crystal  system  theory  remark  result
amorphous InGaZnO4 of low density (4.75 g/cm³)  O atom (neighbours Ga at 1.83 Å (which has 4 O), Zn at 2.00 Å (4 O), In at 2.06 Å (5 O)), defect-free, quenched sample 7, 1 eV broadening, energy scale calibrated to ZnO's measured peak  r2SCAN with a full core hole  not checked against measurements; a learned potential made the glass  absolute height of the 1st of 4 peaks in the oxygen K-edge absorption spectrum 1.20 Mb; maximum cross-section σ_max of O K-edge absorption peak 2 of 4 0.74 Mb; photoabsorption cross-section σ at the 3rd of 4 O K-edge peaks 0.39 Mb; O K-edge NEXAFS peak height (absolute cross section, 4th of 4 peaks) 0.45 Mb
Ga-Zn-O in the amorphous phase (Ga:Zn at. ratio 5:1)  O atom (neighbours Ga at 1.87 Å (which has 4 O), Ga at 1.87 Å (4 O), Zn at 1.97 Å (4 O); 2.53 Å from the defect) at an O vacancy (charge 0; the missing O was bonded to 2 Ga and 1 Zn; nearest metals Ga at 1.4 Å, Ga at 1.6 Å, Zn at 2.3 Å, Ga at 2.8 Å and Ga at 3.2 Å), 1 eV smearing, energy calibration from the experimental ZnO peak position  r2SCAN with a full core hole  not checked against measurements; a learned potential made the glass  absolute height of the 1st of 2 peaks in the oxygen K-edge absorption spectrum 1.34 Mb; maximum cross-section σ_max of O K-edge absorption peak 2 of 2 0.36 Mb
amorphous In-Zn oxide (In:Zn = 2:1)  O atom (neighbours In at 2.09 Å (which has 5 O), In at 2.15 Å (6 O), In at 2.18 Å (5 O), In at 2.31 Å (6 O); 2.48 Å from the defect) at an O vacancy (charge +2; the missing O was bonded to 4 In; nearest metals In at 2.1 Å, In at 2.3 Å, In at 2.5 Å, In at 2.6 Å and In at 3.3 Å), 1 eV broadening, energy scale calibrated to ZnO's measured peak  r2SCAN with half a core hole  not checked against measurements; a learned potential made the glass  absolute height of the 1st of 3 peaks in the oxygen K-edge absorption spectrum 1.00 Mb; maximum cross-section σ_max of O K-edge absorption peak 2 of 3 0.73 Mb; photoabsorption cross-section σ at the 3rd of 3 O K-edge peaks 1.02 Mb
In-Ga-O in the amorphous phase (In:Ga at. ratio 2:1)  O atom (neighbours Ga at 2.03 Å (which has 5 O), In at 2.08 Å (4 O), In at 2.14 Å (6 O); 2.39 Å from the defect) at an O vacancy (charge +2; the missing O was bonded to 4 In; nearest metals In at 2.2 Å, In at 2.4 Å, In at 2.6 Å, In at 2.7 Å and In at 3.5 Å), 1 eV smearing, energy calibration from the experimental ZnO peak position  LAK with a full core hole on r2SCAN geometries  not checked against measurements; a learned potential made the glass  absolute height of the 1st of 4 peaks in the oxygen K-edge absorption spectrum 0.86 Mb; maximum cross-section σ_max of O K-edge absorption peak 2 of 4 0.67 Mb; photoabsorption cross-section σ at the 3rd of 4 O K-edge peaks 0.71 Mb; O K-edge NEXAFS peak height (absolute cross section, 4th of 4 peaks) 0.57 Mb
amorphous In-Ga-Zn oxide (In:Ga:Zn = 2:1:3)  O atom (neighbours Ga at 1.82 Å (which has 5 O), In at 2.09 Å (5 O), In at 2.17 Å (5 O)), defect-free, quenched sample 2, 1 eV broadening, energy scale calibrated to ZnO's measured peak  r2SCAN with a full core hole  not checked against measurements; a learned potential made the glass  absolute height of the 1st of 4 peaks in the oxygen K-edge absorption spectrum 0.87 Mb; maximum cross-section σ_max of O K-edge absorption peak 2 of 4 0.82 Mb; photoabsorption cross-section σ at the 3rd of 4 O K-edge peaks 0.56 Mb; O K-edge NEXAFS peak height (absolute cross section, 4th of 4 peaks) 0.47 Mb
Ga-Zn-O in the amorphous phase (Ga:Zn at. ratio 1:5)  O atom (of a hydroxyl; neighbours Zn at 2.01 Å (which has 4 O), Zn at 2.03 Å (4 O), Zn at 2.07 Å (4 O); H at 0.968 Å; 0.97 Å from the defect) at interstitial H (charge +1; as a hydroxyl; nearest metals Zn at 2.3 Å, Zn at 2.5 Å, Zn at 2.5 Å, Zn at 2.6 Å and Zn at 2.7 Å), 1 eV smearing, energy calibration from the experimental ZnO peak position  r2SCAN with a full core hole  not checked against measurements; a learned potential made the glass  absolute height of the 1st of 3 peaks in the oxygen K-edge absorption spectrum 1.32 Mb; maximum cross-section σ_max of O K-edge absorption peak 2 of 3 1.18 Mb; photoabsorption cross-section σ at the 3rd of 3 O K-edge peaks 0.94 Mb
amorphous indium gallium zinc oxide with an atomic ratio of In:Ga:Zn = 2:3:1  O atom (neighbours Ga at 1.85 Å (which has 5 O), Ga at 2.08 Å (5 O), In at 2.22 Å (6 O)), pristine structure from quench run 6, 1 eV line broadening, absolute energy scale set by the measured peak of ZnO  r2SCAN with half a core hole  not checked against measurements; a learned potential made the glass  absolute height of the 1st of 3 peaks in the oxygen K-edge absorption spectrum 0.82 Mb; maximum cross-section σ_max of O K-edge absorption peak 2 of 3 0.89 Mb; photoabsorption cross-section σ at the 3rd of 3 O K-edge peaks 0.99 Mb
amorphous In-Ga oxide (In:Ga = 1:2)  O atom (of a hydroxyl; neighbours Ga at 1.91 Å (which has 4 O), In at 2.29 Å (6 O), In at 2.33 Å (6 O); H at 0.991 Å; 0.99 Å from the defect) at interstitial H (charge +1; as a hydroxyl; nearest metals Ga at 2.4 Å, Ga at 2.5 Å, In at 2.5 Å, Ga at 2.6 Å and In at 2.8 Å), 1 eV broadening, energy scale calibrated to ZnO's measured peak  r2SCAN with half a core hole  not checked against measurements; a learned potential made the glass  absolute height of the 1st of 2 peaks in the oxygen K-edge absorption spectrum 0.93 Mb; maximum cross-section σ_max of O K-edge absorption peak 2 of 2 1.49 Mb